DFT results

Q: What does optB88-vdW give for orthorhombic RuB2?
A: The average DOS within approximately ±0.4 eV of the Fermi level is 0.240 states/eV per atom.

Q: What does PBE+D3(BJ) give for a two-dimensional crystal of MoReS4 in Cm (2 layers)?
A: The average DOS within approximately ±0.2 eV of the Fermi level is 0.469 states/eV per atom.